PBE predicts that AlIn5P3As3 (Cm) has a formation energy of -0.28 eV per atom.

PBEsol predicts that YMnSi (100) (P4/nmm) (9.7 Å thin film) has a surface energy of 1.83 J/m².

PBEsol predicts that MgZn2As2P4 (P-42m) has a computed band gap of 0.00 eV.

PW91 predicts that MgAg3 (100) (I4/mmm) (6.1 Å thin film) has a density of states within about 0.2 eV of the Fermi level of 0.322 states/eV per atom.